Calculated properties

## model Mo native-oxide surface (amorphous MoO3, 4.1 OH sites/nm²) with respect to amorphous SiO2 (4.1 OH sites/nm²), initial uptake of MoCl5 after the inhibitor 3-hexyne (100 Pa; a full layer wherever it stays), precursor at 10 Pa
transition-state theory on HSE06-D3(BJ)//r2SCAN+rVV10 (no better than guessing on published processes) results
remark: r2SCAN+rVV10 missed its lab check on sticking probabilities; first steps on ideal surfaces, not a film's selectivity; one patch of a glass that a learned potential made; the limits are for a further step that takes 1 s or no time; the slab has a lower form; this approach missed its lab check on selectivity; uptake on SiO2 may be too low; uptake on oxidised Mo is rough
lower limit of log10 of the uptake rate on oxidised Mo over that on SiO2 (250 °C): -4.1
lower limit of log10 of the uptake rate on oxidised Mo over that on SiO2 (550 °C): -2.7
upper limit of log10 of the uptake rate on oxidised Mo over that on SiO2 (250 °C): -1.7
upper limit of log10 of the uptake rate on oxidised Mo over that on SiO2 (550 °C): -1.2